{"compound": "Y6NiSi2", "space_group": "P-62m", "method": "r2SCAN", "net magnetic moment μ [μB per atom]": 0.31}
{"compound": "Y2MgAs2", "space_group": "P4/mbm", "method": "PBE", "net magnetic moment μ [μB per atom]": 0.00}
{"compound": "SiNH2Cl6", "space_group": "P1", "method": "r²SCAN+D4", "net magnetic moment μ [μB per atom]": 0.00}
{"compound": "K3InBr4", "space_group": "Pm-3m", "method": "r²SCAN+rVV10", "net magnetic moment μ [μB per atom]": 0.00}
{"compound": "Sr(HSO4)2·H2O", "space_group": "C2", "method": "r²SCAN+rVV10", "net magnetic moment μ [μB per atom]": 0.00}
{"compound": "LiIrSiO4", "space_group": "Imma", "method": "r2SCAN", "net magnetic moment μ [μB per atom]": 0.00}
{"compound": "chromium oxyhydroxide", "space_group": "R3m", "method": "r²SCAN+rVV10", "net magnetic moment μ [μB per atom]": 0.00}
{"compound": "Ca(OH)Cl·H2O", "space_group": "Cm", "method": "r²SCAN+D3", "net magnetic moment μ [μB per atom]": 0.00}
{"compound": "iron oxyfluoride", "space_group": "Pmn2_1", "method": "r²SCAN+U", "net magnetic moment μ [μB per atom]": 0.00}
{"compound": "RuSiAt", "space_group": "P2_1/c", "method": "r2SCAN", "net magnetic moment μ [μB per atom]": 0.00}
{"compound": "Pd6GeSi2", "space_group": "P-62m", "method": "r2SCAN", "net magnetic moment μ [μB per atom]": 0.00}
{"compound": "ScTaNi2Si2", "space_group": "Pmn21", "method": "r2SCAN", "net magnetic moment μ [μB per atom]": 0.00}